Calculated properties

[r2SCAN meta-GGA] LuTaP2 [P63/mmc]: density = 9.677 g/cm³, mean distance to the nearest neighbour = 2.584 Å, lattice constant a = 3.625 Å, lattice constant c = 12.60 Å, mean distance from the P site to its 6 nearest neighbours = 2.621 Å
[r2SCAN meta-GGA] In3Al3PN5 [P3m1, trigonal]: density = 5.120 g/cm³, mean distance to the nearest neighbour = 2.024 Å, lattice constant a = 3.379 Å, lattice constant c = 17.27 Å, mean distance from the N site to its 4 nearest neighbours = 2.057 Å
[DFT (PBEsol)] Na2HgSnSeS3 [P1, triclinic]: density = 4.084 g/cm³, mean distance to the nearest neighbour = 2.525 Å, lattice constant a = 6.461 Å, lattice constant b = 6.527 Å, lattice constant c = 6.891 Å, mean distance from Se to its 4 nearest neighbours = 2.740 Å
[r2SCAN meta-GGA] AuAlS2 [I-42d]: density = 5.742 g/cm³, mean distance to the nearest neighbour = 2.327 Å, lattice constant a = 5.621 Å, lattice constant c = 10.54 Å, mean distance from the Au site to its 4 nearest neighbours = 2.520 Å
[r2SCAN meta-GGA] BaTiN2 [P4/nmm, tetragonal]: density = 5.539 g/cm³, mean distance to the nearest neighbour = 2.140 Å, lattice constant a = 3.988 Å, lattice constant c = 8.039 Å, mean distance from the Ti site to its 5 nearest neighbours = 2.039 Å
[r2SCAN meta-GGA] Ca2STe [R-3m, rhombohedral]: density = 3.603 g/cm³, mean distance to the nearest neighbour = 2.976 Å, lattice constant a = 4.263 Å, lattice constant c = 21.07 Å, mean distance from the Ca site to its 6 nearest neighbours = 3.027 Å
[HSE06 hybrid DFT] K2CaCdBiSb [I212121, orthorhombic]: density = 4.325 g/cm³, mean distance to the nearest neighbour = 3.284 Å, lattice constant a = 7.116 Å, lattice constant b = 7.120 Å, lattice constant c = 17.02 Å, mean distance from Sb to its 4 nearest neighbours = 3.068 Å
[rVV10] VMoSe2Te2 [P-6m2, hexagonal]: density = 6.515 g/cm³, mean distance to the nearest neighbour = 2.653 Å, lattice constant a = 3.485 Å, lattice constant c = 13.57 Å, mean distance from the V site to its 6 nearest neighbours = 2.706 Å
[r2SCAN meta-GGA] HfTiNi6 [P-6m2, hexagonal]: density = 9.999 g/cm³, mean distance to the nearest neighbour = 2.486 Å, lattice constant a = 5.148 Å, lattice constant c = 4.187 Å, mean distance from the Ti site to its 12 nearest neighbours = 2.585 Å
[r2SCAN meta-GGA] ZrSiC2 [P63mc]: density = 4.444 g/cm³, mean distance to the nearest neighbour = 1.954 Å, lattice constant a = 3.374 Å, mean distance from the Zr site to its 4 nearest neighbours = 2.144 Å
[r2SCAN meta-GGA] BaLa3Pd [Pm-3m]: density = 5.316 g/cm³, mean distance to the nearest neighbour = 3.199 Å, lattice constant a = 5.909 Å, mean distance from the La site to its 2 nearest neighbours = 2.954 Å
[r2SCAN meta-GGA] HfTi2SnC4 [P3m1, trigonal]: density = 6.369 g/cm³, mean distance to the nearest neighbour = 2.076 Å, lattice constant a = 3.527 Å, lattice constant c = 10.67 Å, mean distance from the Sn site to its 4 nearest neighbours = 2.168 Å